Simulation summary

Within r²SCAN+D4, NCl5 (nitrogen pentachloride) in R3m is found to have a density of 2.06 g/cm³. In the lab, NaBiO3 (R-3) shows a density of 6.5 g/cm³ (given as relative density). Within DFT (PBE), ilmenite sodium bismuthate is found to have a density of 6.15 g/cm³, an energy above competing phases of -20 meV/atom and a cohesive energy of 3.75 eV/atom. Within r2SCAN meta-GGA, NaScPb in F-43m is found to have a density of 5.21 g/cm³, an energy above competing phases of 207 meV/atom and a cohesive energy of 2.86 eV/atom. Cs4PdTe2 in R-3m was studied in r²SCAN+rVV10, where its density equals 4.44 g/cm³, its energy above competing phases equals 85 meV/atom and its cohesive energy equals 2.79 eV/atom. LuHf2B6 in P6/mmm was studied in r2SCAN meta-GGA, where its density equals 10.75 g/cm³, its energy above competing phases equals -16 meV/atom, its cohesive energy equals 7.01 eV/atom and its states at Fermi level equals 0.15 per eV per atom. Within r2SCAN meta-GGA, K4Mn3H2S6 in C2 is found to have a density of 2.58 g/cm³, an energy above competing phases of 23 meV/atom and a cohesive energy of 3.49 eV/atom. FrMnF3 in P63/mmc was studied in r²SCAN+U, where its density equals 6.14 g/cm³ and its energy above competing phases equals -14 meV/atom. SmIrAl4Si2 in P4/mmm was studied in DFT (PBE), where its density equals 5.81 g/cm³ and its states at Fermi level equals 0.24 per eV per atom. NaBaP in P-62m was studied in r2SCAN meta-GGA, where its density equals 3.72 g/cm³ and its cohesive energy equals 3.15 eV/atom. FePd10Al in P3m1 was studied in r2SCAN meta-GGA, where its density equals 10.86 g/cm³, its energy above competing phases equals 39 meV/atom, its cohesive energy equals 4.36 eV/atom and its states at Fermi level equals 0.92 per eV per atom. Within r2SCAN meta-GGA, ZrPtGa in Pnma is found to have a density of 11.20 g/cm³, an energy above competing phases of 42 meV/atom, a cohesive energy of 5.78 eV/atom and a states at Fermi level of 0.52 per eV per atom. Sr4Hf3O10 in I4/mmm was studied in r2SCAN meta-GGA, where its density equals 7.05 g/cm³, its energy above competing phases equals 30 meV/atom and its cohesive energy equals 6.76 eV/atom. Zr2SBr2 in R-3m was studied in r²SCAN+D3, where its density equals 5.40 g/cm³ and its states at Fermi level equals 0.302 per eV per atom. Within DFT (PBE), CsRuP in P4/nmm is found to have a density of 4.31 g/cm³, an energy above competing phases of -31 meV/atom, a cohesive energy of 4.21 eV/atom and a states at Fermi level of 0.70 per eV per atom. Within r2SCAN meta-GGA, BaMgSbF in P4/nmm is found to have a density of 4.81 g/cm³, an energy above competing phases of -29 meV/atom and a cohesive energy of 4.00 eV/atom. Tl2CrTiCl6 in C2/m was studied in r2SCAN meta-GGA, where its density equals 4.61 g/cm³, its energy above competing phases equals 2 meV/atom and its cohesive energy equals 3.47 eV/atom. In the lab, WS2 (P63/mmc) shows a cohesive energy of 5.71 eV per atom (heats of formation). In the lab, WS2 (molybdenite, P63/mmc) shows a density of 7.7325 g/cm³ (299 K, X-ray diffraction). Within DFT (PBE), WS2 (tungsten disulfide) in Pma2 is found to have a density of 5.99 g/cm³, an energy above competing phases of 157 meV/atom and a cohesive energy of 5.51 eV/atom. Within r2SCAN meta-GGA, LuPtAl2 in Cmcm is found to have a density of 9.69 g/cm³, a cohesive energy of 5.36 eV/atom and a states at Fermi level of 0.33 per eV per atom. ScVN2 in P63/mmc was studied in r2SCAN meta-GGA, where its density equals 5.31 g/cm³, its energy above competing phases equals 70 meV/atom and its cohesive energy equals 6.27 eV/atom. Within DFT (PBE), CsCaLaTe3 in Cmcm is found to have a density of 4.25 g/cm³, an energy above competing phases of 134 meV/atom and a cohesive energy of 3.77 eV/atom. Within DFT (PBE), Cs2CuBi in Cmcm is found to have a density of 5.06 g/cm³, an energy above competing phases of 50 meV/atom and a cohesive energy of 2.10 eV/atom. In experiments on As2O3 (arsenolite, Fd-3m), the density is 3.87 g/cm³ (298 K, X-ray density). Within r²SCAN+D4, As2O3 (arsenic trioxide) in Pc is found to have a density of 3.75 g/cm³. Within r2SCAN meta-GGA, V2RhB2 in Cmmm is found to have a density of 7.52 g/cm³, a cohesive energy of 6.14 eV/atom and a states at Fermi level of 0.495 per eV per atom. Measurements on LiVO2 (R-3m) find a density of 4.4 g/cm³. O3-LiVO2 was studied in r2SCAN meta-GGA, where its density equals 4.25 g/cm³, its energy above competing phases equals 32 meV/atom and its cohesive energy equals 5.53 eV/atom. NbSiS2Br6 in P-1 was studied in r²SCAN+D4, where its density equals 3.54 g/cm³. Fe2HfAl in Fm-3m was studied in r2SCAN meta-GGA, where its density equals 9.16 g/cm³, its energy above competing phases equals 153 meV/atom, its cohesive energy equals 4.99 eV/atom and its states at Fermi level equals 0.90 per eV per atom. Sr2Ni2GeP in Pnma was studied in r²SCAN+rVV10, where its density equals 5.14 g/cm³, its energy above competing phases equals 5 meV/atom, its cohesive energy equals 4.33 eV/atom and its states at Fermi level equals 0.50 per eV per atom. Zr2Cu in C2/m was studied in r2SCAN meta-GGA, where its density equals 6.99 g/cm³, its energy above competing phases equals 45 meV/atom, its cohesive energy equals 5.17 eV/atom and its states at Fermi level equals 0.93 per eV per atom. Within r²SCAN+U, KCrVF6 in F-43m is found to have a density of 3.36 g/cm³. Within DFT (PBEsol), NaLiTa2O6 in Immm is found to have a density of 7.26 g/cm³. Within r2SCAN meta-GGA, AgBi2VO6 in P21 is found to have a density of 7.47 g/cm³, an energy above competing phases of 7 meV/atom and a cohesive energy of 4.53 eV/atom. Experiment gives CsIO3 (phase not stated) a density of 4.934 g/cm³ (293 K). CsIO3 (cesium iodate) in R3m was studied in r2SCAN meta-GGA, where its density equals 4.96 g/cm³, its energy above competing phases equals -102 meV/atom and its cohesive energy equals 3.11 eV/atom.